Calculated properties

the reaction Ir(CH2CHCHCH2)(Cp)* → Ir(CH2CHCCH2)(Cp)* + H* on Ir(211) precovered with 1.6 (Cp) per nm², 1.82 nm² cell by r2SCAN+rVV10//rev-vdW-DF2 (remark: the same calculation in rev-vdW-DF2 missed its lab check on clean surfaces' barriers; the clean surface was searched harder than the layer; it binds differently on the clean surface) → transition-state destabilization relative to the clean surface, both energies referenced to the gas (positive = less stable) 1.38 eV
bare Ge(100), with buckled dimers (p(2×2)), C atom (in CH3; bonded to 3 H, and to Ge of the surface) of the adsorbed product of the step AlMe3 → AlMe2* + Me*, coverage 0.78 per nm² by r2SCAN ΔSCF on r2SCAN+rVV10 geometries (remark: its lab check passed, but had no case like this; the product may have lower forms) → binding energy Eb of the carbon 1s level with respect to the vacuum level of the surface without adsorbates (calibrated to one measured line) 288.58 eV
a-Ga₂O₃, Ga atom (bonded to 4 O; 3.03 Å from the defect) at an O vacancy (charge +2; the missing O was bonded to 3 Ga; nearest metals Ga at 1.9 Å, Ga at 2.4 Å, Ga at 2.7 Å, Ga at 3.0 Å and Ga at 3.2 Å) by HSE06 on r2SCAN geometries (remark: such values missed their lab check; a learned potential made the glass) → ⁷¹Ga quadrupolar coupling constant C_Q -16.7 MHz
hydroxylated wurtzite ZnO(0001), with 5.6 bridging OH per nm², B atom (bonded to 3 Cl, and to O of the surface) of intact adsorbed BCl3, coverage 0.92 per nm² by r2SCAN on r2SCAN+rVV10 geometries (remark: the slab has an unscreened polarization field; at best metastable, as a reacted form is lower; a bond of the surface opens) → ground-state q_Bader(B) 2.11 e, Bader atomic charge q(B) in the core-hole final state, hole charge counted 1.14 e, ΔN_Bader of the adsorbate (core-hole state minus ground state, overestimates charge transfer) 0.53
H at an interstitial site in amorphous Sn-Zn oxide (Sn:Zn = 2:1 at. ratio), mean over sites, Fermi level at the conduction band minimum, against ½H2 by DD-PBE0 (remark: a learned potential made the glass; not checked against measurements; some of its traps are shallow in r2SCAN, and may ionise in a larger cell) → formation energy in charge state -1 0.11 eV
4H-CSi (P6₃mc, #186), beryllium at the silicon position adjacent to boron at the carbon position, in its lowest form at each charge by DD-r2SCAN (remark: the pair may not be bound; not checked against measurements) → (2-/3-) thermodynamic transition level above the valence band edge 3.28 eV, d(ET − EV)/dp, -2/-3 level 5 meV/GPa, ∂(E_CBM − ε(-2/-3))/∂P -2 meV/GPa
indium gallium oxide (amorphous, 2 In per 1 Ga), Ga atom (bonded to 4 O; 3.67 Å from the defect) at an O vacancy holding one H (charge +1; as H on metal; the missing O was bonded to 4 In; nearest metals In at 2.0 Å, In at 2.3 Å, In at 2.4 Å, In at 2.5 Å and In at 3.3 Å) by r2SCAN (remark: not checked against measurements; a learned potential made the glass; includes a lasting rearrangement of the glass; without the cell's charged background, about 0.2 eV higher per unit of positive charge; with the core hole its sign may differ) → initial-state chemical shift of the Ga 1s binding energy from its mean in the defect-free film -0.18 eV, initial-state ΔBE(Ga 1s) vs. the same atom without the defect 0.03 eV
amorphous In-Ga-Zn-O (In:Ga:Zn = 1:4:1), Ga atom (bonded to 5 O at 1.88 to 1.98 Å), defect-free, quenched sample 4 by r2SCAN with semicore states (remark: such values missed their lab check; a learned potential made the glass; the sign means little, as η is near 1) → ⁷¹Ga quadrupolar coupling constant C_Q -16.3 MHz